DFT results

When zircon (ZrSiO4) ([001] axis strained by +1.5%, remaining dimensions unchanged) is calculated with GGA-PBEsol, the average distance from each atom to its closest neighbor is 1.723 Å, the shortest Zr–X distance (X in the first shell) is 2.131 Å and the distance from zirconium to the furthest atom in its first coordination sphere is 2.293 Å.